According to harmonic transition-state theory on r2SCAN+rVV10//rev-vdW-DF2, the reaction AlH2(acac)* → AlH2* + acac* on Mo(110) (acac: acetylacetonate) (remark: the same calculation in rev-vdW-DF2 missed its lab check on barriers; DFT didn't follow the whole path) has a log10 of the forward rate constant in s⁻¹ (200 °C) of 9.2, a log10 of the forward rate constant in s⁻¹ (300 °C) of 9.9, a log10 of the forward rate constant in s⁻¹ (400 °C) of 10.4, a log10 of the backward rate constant in s⁻¹ (300 °C, per site at unit coverages) of 10.3 and a log10 of the reaction probability per collision from the gas (300 °C) of 0.0. At the a mean-field microkinetic model on RPBE//rev-vdW-DF2 (worse than guessing on published processes) level, thermal atomic layer deposition of Ir on Ir(111) using IrH(CO)4, O2 and CH3OH, pulsed in that order (doses: 10 Pa for 2 s then 100 Pa for 10 s then 100 Pa for 10 s, with 5 s purges) (remark: this model missed its lab check; the model has no sink for the precursor's carbon, so any that stays limits growth; unlimited, CVD-like growth from an endless supply of gas, with solid C favoured) shows a net Ir growth per cycle (200 °C) of 760 atoms/nm², a net Ir growth per cycle (300 °C) of 110000 atoms/nm² and a net Ir growth per cycle (400 °C) of 67000 atoms/nm². At the optB86b-vdW level, a 5-layer stack of WSe2 in AbA BaB CbC BcB CbC stacking (sites labeled bottom to top, uppercase for anions and lowercase for cations) (remark: not checked against measurements) shows a valence band maximum relative to the vacuum above of -5.032 eV and a conduction band minimum relative to the vacuum above of -3.979 eV. At the HSE06 hybrid DFT level, F on P's site in free-standing monolayer phosphorene shows a most stable charge with Fermi level in mid gap of 0.00 e and an only stable charge of 0.00 e. At the a mean-field microkinetic model on rev-vdW-DF2 (worse than guessing on published processes) level, CoSi2 growth by thermal ALD from cobalt acetylacetonate, Co(acac)2, and then SiH3Cl on silicon-terminated CoSi2(111) (doses: 10 Pa for 2 s then 100 Pa for 10 s, with 5 s purges, acac: acetylacetonate) (remark: this model missed its lab check; growth from the precursor alone may be false; the model has no sink for the precursor's carbon, so any that stays limits growth; saturation is unsure, as dense layers rebuild the surface; no growth of CoSi2, with solid SiO2 favoured; that may be false, as this functional puts deposition too far uphill) shows a net Co growth per cycle (200 °C) of 0.00 atoms/nm², a net Si growth per cycle (200 °C) of 0.00 atoms/nm², a net Co growth per cycle (300 °C) of 0.00 atoms/nm², a net Si growth per cycle (300 °C) of 0.00 atoms/nm², a net Co growth per cycle (400 °C) of 0.016 atoms/nm² and a net Si growth per cycle (400 °C) of 0.031 atoms/nm². According to ωB97M-V//ωB97X-D3(BJ), gaseous SO2Cl (name: chlorodioxosulfur) has a O 2p share of the orbital emptied by vertical ionization of 41 %, a Cl 3p share of the orbital emptied by vertical ionization of 22 %, a S 3p share of the orbital emptied by vertical ionization of 17 %, a S 3s share of the orbital emptied by vertical ionization of 15 %, a share of the orbital emptied by vertical ionization that lies outside the free atoms' occupied shells of 6 % and a root-mean-square radius of the orbital emptied by vertical ionization of 1.7 Å. At the rev-vdW-DF2//r2SCAN+rVV10 level, the reaction MoCp2H2 → MoH(C5H5)2* + H* (MoCp2H2 = bis(cyclopentadienyl)dihydridomolybdenum) on amorphous Al2O3 with 7.2 OH per nm² (1.11 nm² cell) (remark: not checked against measurements; one patch of a glass that a learned potential made; the slab has a lower form) shows a reaction energy (from the separated reactants to the adsorbed products) of 0.84 eV. According to r2SCAN meta-GGA, V_{Al} in orthorhombic ZrAl in Cmcm, no. 63 (remark: not checked against measurements; uses lower magnetic states in which it wasn't relaxed) has a migration volume (along a) of 3.5 Å³, a Vineyard attempt frequency (along a) of 45 THz and a magnitude of the saddle's imaginary frequency (along a) of 4.8 THz. According to r2SCAN+rVV10, the etch step (*O)3SiH + HCl(g) → (*O)3SiCl + H2(g) (HCl replacing H) on (101) surface of α-cristobalite SiO2 with a single-silanol density of 4.9 nm⁻² (1.63 nm² surface cell) has a highest occupied level of the slab (after the step, with any gaseous product gone, relative to vacuum) of -8.11 eV, a lowest unoccupied level of the slab (after the step, with any gaseous product gone, relative to vacuum) of -1.54 eV and a change in the cell's outward dipole (after the step, with any gaseous product gone, from the surface before the step) of -0.13 e Å. According to r2SCAN+rVV10, the reaction CBr4(g) → CBr3* + Br* (dissociative adsorption; CBr3 goes to the As atom and Br to the Ga atom) at two bonded surface atoms (bare Ga and bare As) on clean GaAs (110) (1.35 nm² surface cell) has a zero-point correction to the adsorption energy before reaction of 0.01 eV and a zero-point correction to the reaction energy (from the separated reactants to the product) of 0.01 eV. At the r2SCAN meta-GGA level, an O atom (bonded to 1 In and 2 Ga; 2.11 Å from the defect) at interstitial H (charge -1; as a hydroxyl; nearest metals Zn at 2.5 Å, Ga at 2.5 Å, In at 2.7 Å, Ga at 2.8 Å and Ga at 2.8 Å) in amorphous phase of In-Ga-Zn-O with 2:2:1 cation stoichiometry (remark: not checked against measurements; a learned potential made the glass; metals trap two of the electrons, and in HSE06 such forms are almost never as stable as charge +1; without the cell's charged background, about 0.2 eV higher per unit of positive charge; with the core hole its sign may differ) shows an initial-state O 1s binding-energy shift (relative to its element's mean in the defect-free film) of -0.29 eV and an initial-state O 1s binding-energy shift (relative to the same atom without the defect) of -0.05 eV. According to ωB97M-V/SMD//B3LYP-D4, the aqueous cleavage of the Si-N bond of Si(NH2)3-NH2 (a cluster model of silicon nitride) by H2F3⁻ (3 further explicit waters, etchant at 1 mol/L, associative path) (remark: this method missed its lab check; ωB97M-V's Si-N barriers are far below those from measured etch rates) has a Gibbs energy barrier at 25 °C (largest rise from the reactants or any minimum reached first) of 20.9 kJ/mol and a log10 of the Eyring rate per bond in s⁻¹ (25 °C, 1 mol/L of etchant) of 9.1. According to DD-RSH-CAM, As_{Sc} in monoclinic ScAl7N8 in Cm, no. 8 (ordered alloy) has a transition level above valence band (+2/0) of 4.16 eV, a transition level below conduction band (+2/0) of 1.86 eV, a transition level above valence band (0/-2) of 5.34 eV and a transition level below conduction band (0/-2) of 0.68 eV. At the HSE06 on r2SCAN+rVV10 geometries level, zinc blende Al0.67Sc0.33N with Y on 8.33% of the cation sites (stress-free, one quasi-random Al28Sc16Y4N48 cell) (remark: not checked against measurements) shows a highest filled level relative to the wurtzite phase's (aligned at the anions) of 0.00 eV and a lowest empty level relative to the wurtzite phase's (aligned at the anions) of -0.66 eV. According to LAK on r2SCAN geometries, interstitial H (charge 0; as H on metal; nearest metals Zn at 1.7 Å, Zn at 1.7 Å, Zn at 2.5 Å, Zn at 2.9 Å and Zn at 3.0 Å) in non-crystalline In-Zn oxide of metal composition In:Zn = 1:5 (remark: not checked against measurements; a learned potential made the glass; the structure isn't a minimum in HSE06; this form is never the stable one in HSE06) has a standard deviation of the whole ESR pattern from In, Ga and H hyperfine splittings of 10.0 mT, a standard deviation of the whole ESR pattern from In, Ga and H hyperfine splittings (without the nucleus that adds most) of 2.7 mT and a participation ratio of the spin (as a share of a cell of about 150 atoms) of 0.068. At the ωB97M-V//r2SCAN+rVV10 level, GaMe3 adsorbed on Si0.5Ge0.5(100)-(2×1), with one Cl on each dimer atom (coverage 0.82 per nm², reacted: split into GaC2H6Cl (with Cl from the surface, on Cl) and CH3 (on Ge), 1 Ga-C bond opened) (remark: not checked against measurements; one random arrangement of the alloy; other products may be lower) shows a reactive adsorption energy from the gas (negative if exothermic) of -1.48 eV.